KLi6IrO6 (space group R-3m), neutral O interstitial, 28-atom cell by hybrid DFT (HSE06) -> electronic DOS in a window of about ±0.4 eV centered on the Fermi energy 0.008 states/eV per atom, net spin magnetisation per cell 4 μ_B, largest on-site spin moment 1.115 μ_B
Fe2CoNi9 (space group P4/mmm, tetragonal), Al_Co, 1 in 4 by DFT (r2SCAN) -> electronic DOS in a window of about ±0.4 eV centered on the Fermi energy 0.722 states/eV per atom, spin polarization ratio near the Fermi energy -60.74 %, net spin magnetisation per cell 55.34 μ_B, largest on-site spin moment 3.192 μ_B
Ta13W3 (space group Amm2, orthorhombic), O_i^{×}, 32-atom cell by hybrid DFT (HSE06) -> electronic DOS in a window of about ±0.4 eV centered on the Fermi energy 0.819 states/eV per atom
SrPdPO5 (space group C2/c, monoclinic), Ir_Pd, 1 in 4 by r2SCAN-L (remark: doubtful: a missing or small moment may come from starting with too little spin, or none) -> electronic DOS in a window of about ±0.4 eV centered on the Fermi energy 0.139 states/eV per atom, net spin magnetisation per cell 0.000 μ_B, largest on-site spin moment 0.000 μ_B
HfCoNiGa (space group F-43m, cubic) by TM -> electronic DOS in a window of about ±0.4 eV centered on the Fermi energy 0.519 states/eV per atom, spin polarization ratio near the Fermi energy -13.55 %, largest on-site spin moment 1.245 μ_B
SrCu2O3 (space group Cmmm, orthorhombic), C_O (6-fold site), 16.7% C by DFT (r2SCAN) -> electronic DOS in a window of about ±0.4 eV centered on the Fermi energy 0.472 states/eV per atom
Ag7In2Ga2Sn (space group Cmmm, orthorhombic) by hybrid DFT (HSE06) -> electronic DOS in a window of about ±0.4 eV centered on the Fermi energy 0.271 states/eV per atom
AlB2-type TiB2 (space group P6/mmm), Pb substituting for Ti, 1 in 8 by DFT (r2SCAN) -> electronic DOS in a window of about ±0.4 eV centered on the Fermi energy 0.215 states/eV per atom
BaLa4FeCu4O13 (space group P4/m), neutral O vacancy (next to 1 Cu and 1 Fe), 46-atom cell by DFT (PBEsol) -> electronic DOS in a window of about ±0.4 eV centered on the Fermi energy 0.282 states/eV per atom, spin polarization ratio near the Fermi energy -27.63 %, largest on-site spin moment 2.990 μ_B
ordered Ag2CuAl3.5In0.5 (space group Pm, monoclinic), close pair by DFT (r2SCAN) -> electronic DOS in a window of about ±0.4 eV centered on the Fermi energy 0.321 states/eV per atom, pair association energy (negative favors association) -0.074 eV
Ta3Mo2 (space group I4/mmm), neutral Mo vacancy, 25-atom cell by DFT (r2SCAN) -> electronic DOS in a window of about ±0.4 eV centered on the Fermi energy 0.888 states/eV per atom
CaAu10Cu2 (space group P-1) by r2SCAN+SOC -> electronic DOS in a window of about ±0.4 eV centered on the Fermi energy 0.276 states/eV per atom
MgCu4Bi (space group F-43m, cubic), Sn_Bi, 1 in 4 by optB88-vdW -> electronic DOS in a window of about ±0.4 eV centered on the Fermi energy 0.297 states/eV per atom
Zr3ZnIn2 (space group P4/mmm, tetragonal) by HSE12s -> electronic DOS in a window of about ±0.4 eV centered on the Fermi energy 0.554 states/eV per atom
Ag3Br3Cl2 (space group Cm, monoclinic) by DFT (PBEsol) -> electronic DOS in a window of about ±0.4 eV centered on the Fermi energy 0.451 states/eV per atom, mixing energy relative to Ag3Cl5 and Ag3Br5 in the C2/m structure 2.656 meV/atom
CaYAgCu (space group F-43m), Pb substituting for Ag, 1 in 8 by DFT (r2SCAN) -> electronic DOS in a window of about ±0.4 eV centered on the Fermi energy 0.638 states/eV per atom